DFT results

Li<sub>2</sub>FeSiO<sub>4</sub> (lithium iron silicate) (Pmn2<sub>1</sub>, orthorhombic) by r2SCAN+U -> 1D u<sub>rms</sub>(Li) at 0 K 0.078 Å, 1D u<sub>rms</sub>(Fe) at 0 K 0.045 Å, 1D u<sub>rms</sub>(Si) at 0 K 0.042 Å, 1D u<sub>rms</sub>(O) at 0 K 0.055 Å
SiTe<sub>2</sub> (silicon ditelluride) (P2<sub>1</sub>/c, monoclinic) by HSE06 + spin-orbit coupling -> n<sub>i</sub>(600 K) 5e+14 per cm³, n<sub>i</sub>(900 K) 5.1e+16 per cm³
γ-InSe (R3m), at 600 K by r2SCAN+rVV10 -> cubic anharmonicity of the forces at classical thermal amplitudes as a percentage of the harmonic term 27, four-phonon scattering as a percentage of all scattering of heat-carrying phonons 24, coherence contribution to lattice thermal conductivity in percent 2
La2MgO4 (Cmce), holes by HSE06 + spin-orbit coupling -> thermopower at 600 K for a doping level of 1e+18 cm⁻³ 828 uV/K, thermopower at 600 K for a doping level of 1e+19 cm⁻³ 630 uV/K, thermopower at 600 K for a doping level of 1e+20 cm⁻³ 432 uV/K, thermopower at 600 K for a doping level of 1e+21 cm⁻³ 243 uV/K
Hg<sub>3</sub>AsS<sub>4</sub>Cl (P6<sub>3</sub>mc, hexagonal) by r2SCAN + spin-orbit coupling -> σ<sub>a</sub>/τ (undoped, 900 K) 0.00026 ×10¹⁸ per Ω m s, intrinsic electrical conductivity in the c direction divided by the relaxation time at 900 K 0.00016 ×10¹⁸ per Ω m s
InMo<sub>3</sub>Se<sub>3</sub> (P6<sub>3</sub>/m, hexagonal) by HSE06 + spin-orbit coupling -> Seebeck tensor component S<sub>aa</sub> at room temperature without doping 12 uV/K, Seebeck tensor component S<sub>aa</sub> at 600 K without doping -4 uV/K, Seebeck tensor component S<sub>aa</sub> at 900 K without doping -46 uV/K, undoped thermopower at room temperature with ∇T along c 8 uV/K, undoped thermopower at 600 K with ∇T along c 2 uV/K, undoped thermopower at 900 K with ∇T along c -1 uV/K
CaC2 (I4/mmm) by r2SCAN + spin-orbit coupling -> σ<sub>a</sub>/τ (undoped, 900 K) 0.00039 ×10¹⁸ per Ω m s, intrinsic electrical conductivity in the c direction divided by the relaxation time at 900 K 0.00062 ×10¹⁸ per Ω m s
La<sub>2</sub>MgNi<sub>2</sub> (P4/mbm, tetragonal) by DFT (r2SCAN) -> centroid of the La-projected phonon DOS 84 cm-1, centroid of the Mg-projected phonon DOS 186 cm-1, centroid of the Ni-projected phonon DOS 89 cm-1